Calculated properties

* β-Si3N4(0001) with 6.0 OH and 6.0 NH per nm², loss peak (mostly the O-H stretch of hydrogen-bonded OH bonded to Si) in the infrared difference spectrum (after less before, reacting groups only, field normal to the surface, 20 cm-1 line width) of the step O-H* + SiMe3(NMe2) → O-SiMe3* + HNMe2, 1.5 nm² cell: r2SCAN+rVV10 (remark: not checked against measurements; the product may have lower forms) infrared intensity lost (per cell, as that of one line of the same height) 8.4 km/mol
* α-cristobalite SiO2(101) with 4.9 single silanols per nm², loss peak (mostly the bend of OH bonded to Si) in the infrared difference spectrum (after less before, reacting groups only, field normal to the surface, 20 cm-1 line width) of the step Si-O-H* + HfCl4 → Si-O-HfCl3* + HCl (earlier: SiCl4 binds at O-H and loses Cl as HCl, then H2O replaces the grafted group's Cl with OH, releasing HCl (three times)), 1.6 nm² cell: r2SCAN+rVV10 (remark: not checked against measurements; the product may have lower forms) infrared intensity lost (per cell, as that of one line of the same height) 22 km/mol